| formula | space group | case | theory | remark | result |
|---|---|---|---|---|---|
| gas-phase reaction GeMe3(iPr) → GeMe3 + iPr | - | - | a collision-limit estimate on ωB97M-V//PBE0-D3(BJ) | not checked against measurements | upper limit of log10 k∞ (k∞ in s⁻¹) at 200 °C -13.9; upper limit of log10 k∞ (k∞ in s⁻¹) at 300 °C -8.1; upper limit of log10 k∞ (k∞ in s⁻¹) at 400 °C -4.0 |
| quartz (silicon(IV) oxide) | P3_221 | Ge at the Si position complexed with B at the Si position, charge 0, spin 1/2, about C1 symmetry, nucleus: Si with 4 O at 1.61 to 1.62 Å, 4.35 Å from the atom with the most spin | r2SCAN on HSE06 geometries | the isotropic part lacks core polarization | ²⁹Si isotropic hyperfine coupling constant 1.54 MHz; silicon-29 dipolar hyperfine coupling constant (A∥ − A_iso)/2 -0.14 MHz |
| gas-phase reaction PCl2(NHMe) → PCl2 + NHMe | - | - | PBE0-D3(BJ) | - | P-N bond length to the leaving ligand in the reactant 1.654 angstrom; total Wiberg-Mayer bond order to the leaving ligand 1.05; compliance-based force constant of the bond that breaks 433 N/m; q_Bader(leaving ligand) in the reactant -0.65 e; electronic dissociation energy with fragments kept at their geometries in the reactant 339 kJ mol⁻¹ |
| an isolated pair of neutral He and N atoms | - | lowest electronic state found, relative to the separate atoms | scalar-relativistic LDA | not checked against measurements | interatomic potential at 0.6 Å 20.65 eV; interatomic potential at 0.7 Å 11.20 eV; interatomic potential at 0.8 Å 6.674 eV; interatomic potential at 0.9 Å 4.512 eV; interatomic potential at 1 Å 3.476 eV; interatomic potential at 1.1 Å 2.978 eV |
| wurtzite aluminium nitride | P6_3mc | W interstitial defect | r2SCAN with HSE06 band edges | a lower state may be missing; an unsure finite-size correction; such peaks were too low in GaN | peak photon energy emitted if hole capture by the +1 charge state is radiative 2.35 eV |
| one Rh adatom on free-standing monolayer h-BN with a Stone-Wales defect | - | at the preferred binding site | r2SCAN+rVV10 | the atom heals the defect | z (mid-plane of the sheet = 0) -1.97 angstrom; Bader charge of Rh 0.12 e; Hirshfeld spin population of Rh, N↑ − N↓ 0.94 μ_B; total spin moment of the cell 1 μ_B; minimum Rh–N distance 2.12 angstrom; minimum Rh–B distance 2.28 angstrom |
| cubic carborundum | F-43m | (111) CTB, rotational twin, out-of-plane strain of −3%, with the work done against the resulting stress, held constant, included | r²SCAN | not checked against measurements | fault energy per unit area 10.4 mJ/m² |
| Si0.5Ge0.5(100)-(2×1) with the dangling bond of each dimer atom saturated by one H | - | butanethiol adsorbed, surface cell area 1.22 nm² | r2SCAN+rVV10 | one random arrangement of the alloy | μ_cell(after adsorption) − μ_cell(before adsorption), positive for the positive end outward 0.22 e Å; zero-point energy correction to the adsorption energy 0.02 eV; entropy change upon adsorption within the harmonic approximation, T = 250 °C, p = 1 bar -162 J/(mol K) |
| aqueous cleavage of the Ge-O bond of Ge(OH)3-OSiH3 (a cluster model of SiGe's oxide) by HF2⁻ with NH4⁺ | - | explicit solvation by 3 extra waters, 1 molar etchant in preassociated form, associative channel | PBE0-D3(BJ)/SMD//B3LYP-D4 | this method missed its lab check; in ωB97M-V/SMD it lies below a neighboring minimum, so is no barrier from that side | relative free energy of the second transition structure (H transfer) at 25 °C, with the sum of the isolated reactants set to zero 17.6 kJ mol⁻¹ |
| reaction Co(CH3C(O)CHC(CH2)O)(acac)* → Co(acac)* + CH3C(O)CHC(CH2)O* on Si-terminated CoSi2(111) | - | acac: acetylacetonate | r2SCAN+rVV10//rev-vdW-DF2 | the same calculation in rev-vdW-DF2 missed its lab check; the barrier may be too low, as DFT didn't follow the whole path; the barrier may be far too high, as the path may not begin at the reactant's lowest pose | Ea from the adsorbed reactant 0.13 eV |
| gaseous [CuCl]2 | - | name: copper monochloride dimer | PBE0-D3(BJ)//ωB97X-D3(BJ) | not checked against measurements | adiabatic ionization energy 8.67 eV; VEA 0.83 eV; adiabatic EA with rearrangement of the anion 1.75 eV; VDE (rearranged anion) 2.37 eV |
| ferroelectric orthorhombic phase of ZrO2 with 6.25% Si on cation sites, the dopants filling neighbouring cation layers perpendicular to [010] one after another | - | fully relaxed Zr30Si2O64 supercell | r2SCAN+rVV10 | - | average Born effective charge of Si 4.21 e; average Born effective charge of Zr 5.36 e; average Born effective charge of O -2.64 e |
| orthorhombic Rh2Si | Pnma | substitutional O (O_Si) in the off-centre configuration | PBEsol + defect scattering theory | not checked against measurements | Tr(Δρ0)/(3c) (c → 0) 60.5 μΩ cm per at.% |
| an interstitial O2 molecule in amorphous In-Ga-Zn oxide (In:Ga:Zn = 2:1:2) | - | at a site beside a void where it rests at charge 0 as a triplet O2 molecule, with O bonded to no metal, and O bonded to Zn at 2.32 Å, Fermi level at the conduction band minimum, against O2 gas | HSE06 (relaxed in HSE06) | a learned potential made the glass; not checked against measurements, and a related check on crystals missed; without dispersion; one site in one model; includes a lasting rearrangement of the glass | ΔEf (charge -1) 0.68 eV |
| two-atom system of uncharged Al and Ar in free space | - | lowest unrestricted SCF solution located | scalar-relativistic r2SCAN | - | net number of unpaired electrons at 2.6 Å 1; net number of unpaired electrons at 2.8 Å 1; net number of unpaired electrons at 3 Å 1; net number of unpaired electrons at 3.25 Å 1 |
| InMe3 adsorbed on a free monolayer of MoS2 | - | coverage 0.72 per nm², intact | HSE06-D3//r2SCAN+rVV10 | not checked against measurements | E_ads (negative for stable adsorption) -0.82 eV |